[DFT-HSE06] Rh6CuNiAl4 [I4/mmm]: cell volume per atom = 13 Å³ per atom
[vdW-DF3-opt2] SnGe3 [R3m], +1% biaxial strain in the (0001) plane: DOS near EF (about ±0.2 eV) = 0.084 states/eV per atom
[DFT-r2SCAN] CuSi2Zr [P4/nmm], using the ZrCuGe2 cell parameters: lowest zone-center optical phonon frequency (negative if imaginary) = 127.6 cm⁻¹
[vdW-DF-cx] HfMg2OS3 [Cm]: calculated bandgap = 2.3 eV
[DFT-r2SCAN] Co3Ga2Ge [Cmmm], under +2.4% shear between [100] and [001]: lowest zone-center optical phonon frequency (negative if imaginary) = 107.7 cm⁻¹
[rVV10] ordered ZrS2Br1.5Cl0.5 [P1]: cell volume per atom = 26 Å³ per atom
[DFT-PBEsol] ordered FrNa3Te1.5Se0.5 [Fmm2]: lowest zone-center optical phonon frequency (negative if imaginary) = 29.28 cm⁻¹, average high-frequency dielectric constant = 4.485, long-wavelength index of refraction (isotropic average) = 2.118
[MACE-MPA-0 (machine-learned potential)] AlNaO6Sn2 [R3]: elastic constant C44 = 80.82 GPa, highest Γ-point phonon frequency of the simulation cell = 699.2 cm⁻¹, VRH Poisson's ratio = 0.266, longitudinal wave speed cL in a polycrystal = 6.789 km/s, transverse acoustic velocity vT in polycrystalline form = 3.836 km/s, ΘD (elastic) = 561.3 K
[DFT-HSE06] PPdRu [F-43m]: ΔHf = -0.6 eV per atom
[DFT-HSE06] CaF8Pb3 [Pm-3m] (remark: doubtful: it includes the strain energy of another functional's geometry): mixing enthalpy with respect to Fm-3m CaF2 and Fm-3m PbF2 = 13.73 meV/atom
[optB88-vdW] GeNi4Y [Cmmm]: calculated bandgap = 0.0 eV
[DFT-PBEsol] Au2SbTe [Amm2]: DOS near EF (about ±0.2 eV) = 0.475 states/eV per atom, mean carrier speed at the Fermi energy = 6.854 10⁵ m/s, Voigt–Reuss–Hill shear modulus = 16.32 GPa, VRH Young's modulus = 44.08 GPa, free-carrier plasma energy averaged over all directions = 5.761 eV, directionally averaged resistivity–mean free path product = 12.79 10⁻¹⁶ Ω m²
[WC] InMn [Pm-3m] (remark: not the ground state): DOS near EF (about ±0.2 eV) = 0.887 states/eV per atom, mean carrier speed at the Fermi energy = 3.410 10⁵ m/s, spin polarization near the Fermi level = -65.48 %, maximum local spin moment = 3.286 μB
[DFT-PBEsol] Ca4Cu3AuGa2 [Cm], +2% biaxial strain in the (001) plane: calculated bandgap = 0.0 eV
[DFT-r2SCAN] In4PSb3 [R3m], -1.5% biaxial strain in the (0001) plane: a-axis lattice constant = 4.455 angstrom, c lattice constant = 44.78 angstrom, ρ = 5.537 g/cc, average nearest-neighbour interatomic distance = 2.712 angstrom, shortest Sb nearest-neighbour distance = 2.778 angstrom, longest Sb bond length in the first coordination shell = 2.840 angstrom
[MACE-MPA-0 (machine-learned potential)] Nb2MoRu4Ag [P4/mmm]: lowest zone-center optical phonon frequency (negative if imaginary) = 85.39 cm⁻¹
[PET-MAD-S 1.6 (machine-learned potential)] CaCuZn2 [R3m]: cell volume per atom = 20 Å³ per atom
[MACE-MPA-0 (machine-learned potential)] Fe2Ga3Mn [Cmmm]: bulk modulus B0 = 132 GPa
[TM] wurtzite BSb: calculated lowest direct bandgap = 1.416 eV
[DFT-r2SCAN] VW [P4/nmm]: DOS near EF (about ±0.2 eV) = 0.864 states/eV per atom, mean carrier speed at the Fermi energy = 5.012 10⁵ m/s, free-carrier plasma energy averaged over all directions = 7.196 eV, in-plane Drude plasma frequency = 7.177 eV, intraband plasma energy for polarisation parallel to the c axis = 7.232 eV, directionally averaged resistivity–mean free path product = 5.960 10⁻¹⁶ Ω m²
[HSE03+SOC] KLu2NbO6 [R3] (remark: doubtful): hole conductivity effective mass (directional harmonic mean) = 2.801 m_e
[DFT-r2SCAN] Hg4Pb3S4Sn [P3m1]: hole conductivity effective mass (directional harmonic mean) = 0.753 m_e, mixing enthalpy with respect to P3m1 HgSnS and P3m1 HgPbS = -5.435 meV/atom
[DFT-PBEsol] GaInScZr [P4mm] (remark: without LO-TO splitting): highest phonon wavenumber at q = 0 (without LO–TO splitting) = 229 cm⁻¹
[N12] rhombohedral Ni3Se2 [R32]: ΔHf = -0.3 eV per atom; vs experiment: formation enthalpy = -179.5 kJ/mol (298.15 K, direct reaction calorimetry)